Computed values

crystal & symmetry & functional & mixing energy relative to Y$_3$GaS$_6$ and Y$_3$GaSe$_6$ in the Cmc21 structure [meV per atom] \\
\hline
Y3GaSe4S2 & P1 & DFT-HSE06 & 6.029 \\